Computed values

With r2SCAN, we obtain for a neutral Co monovacancy in VFeCoSi (space group F-43m, cubic) a change in net magnetic moment per vacancy of -2.87 μB.

With r2SCAN, we obtain for a neutral N monovacancy in Hf8C4N (space group R-3m, rhombohedral) a change in net magnetic moment per vacancy of 0.00 μB.

Calculations on a neutral Se monovacancy in GaSe2 (space group P-1, triclinic) with r2SCAN yield a change in net magnetic moment per vacancy of 0.00 μB.

Calculations on a neutral O monovacancy in Ca3Ga2O6 (space group I4/mmm, tetragonal) with r2SCAN yield a change in net magnetic moment per vacancy of 0.00 μB.

With r²SCAN+rVV10, we obtain for a neutral Se vacancy in InSbSe (space group C2/m) a change in net magnetic moment per vacancy of 0.00 μB.

With r2SCAN, we obtain for a neutral Ca monovacancy in Ca11Pt4In9 (space group Cmmm, orthorhombic) a change in net magnetic moment per vacancy of 0.00 μB.

Calculations on a neutral Zn monovacancy in Zn2BeO3 (space group Cmc21, orthorhombic) with r²SCAN+rVV10 yield a change in net magnetic moment per vacancy of 2 μB.

Calculations on a neutral N monovacancy in Mg4TiN4 (space group Cmcm, orthorhombic) with r2SCAN yield a change in net magnetic moment per vacancy of 1 μB.

Calculations on a neutral Te vacancy in Cu2GeTeS2 (space group Imm2) with r2SCAN yield a change in net magnetic moment per vacancy of 0.00 μB.

With r2SCAN, we obtain for a neutral Sn monovacancy in SnGeTe3 (space group P-31m, trigonal) a change in net magnetic moment per vacancy of 0.00 μB.

With r2SCAN, we obtain for a neutral Th vacancy in Th2Pd (space group I4/mcm) a change in net magnetic moment per vacancy of 0.00 μB.

Calculations on a neutral Si monovacancy in RbBiSiS4 (space group P21/c, monoclinic) with r2SCAN yield a change in net magnetic moment per vacancy of 0.00 μB.

With r2SCAN, we obtain for a neutral O monovacancy in CaAgAsO4 (space group Cmcm, orthorhombic) a change in net magnetic moment per vacancy of 0.00 μB.

Calculations on a neutral O monovacancy in Sc2(SeO3)(SeO4)(TeO3) (space group P21/c, monoclinic) with r²SCAN+rVV10 yield a change in net magnetic moment per vacancy of 0.00 μB.

With r²SCAN+rVV10, we obtain for a neutral Sc monovacancy in ScSb3Te6 (space group R-3m, rhombohedral) a change in net magnetic moment per vacancy of 0.00 μB.

With r2SCAN, we obtain for a neutral N monovacancy in Hf3CuN (space group Cmcm, orthorhombic) a change in net magnetic moment per vacancy of 0.00 μB.